Simulation summary

rhombohedral AlSiTe in R-3m, [1-100]–[0001] shear strain: +4.5% by r2SCAN+rVV10 -> energy relative to the unstrained cell 2.328 meV/atom, shear stress 0.638 GPa